Within r²SCAN, the (100) facet of Ca5In2N4 (calcium indium nitride) [#64] (top layer Ca5In2N4, then Ca5In2N4) is found to have an outer atoms move out from slab middle (In) of 0.11 Å.
The (100) surface of TiSe3 [P21/m] (ending in Se over Se and Ti) was studied in r2SCAN+rVV10, where its outer atoms move out from slab middle (Se) equals 0.12 Å.
The (1-10) surface of Eu8In3 [P-1] (ending in Eu over Eu3In2) was studied in r²SCAN, where its outer atoms move out from slab middle (Eu) equals -0.35 Å.
The (11-20) facet of CrMoF6 (chromium molybdenum fluoride) [#148] (top layer F, then F and F) was studied in r2SCAN+U, where its outer atoms move out from slab middle (F) equals -0.14 Å.
Within r²SCAN, double perovskite RhZnLa2O6(11-3) (top layer O, then 3 O) is found to have an outer atoms move out from slab middle (O) of -0.18 Å.
The (10-2) surface of BaBi2 [P21/m] (ending in Bi over BaBi) was studied in r2SCAN+rVV10, where its outer atoms move out from slab middle (Bi) equals 0.03 Å.
The (101) facet of Ba2IrO5 (barium iridium oxide) [#62] (top layer 2 O, then Ba) was studied in r²SCAN, where its outer atoms move out from slab middle (O) equals -0.06 Å.
Within r2SCAN+rVV10, the (103) facet of SrSn2Se3 (strontium tin selenide) [#71] (top layer SrSn2Se3, then SrSn2Se3) is found to have an outer atoms move out from slab middle (Se) of -0.05 Å, an outer atoms move out from slab middle (Sn) of -0.11 Å and an outer atoms move out from slab middle (Sr) of 0.01 Å.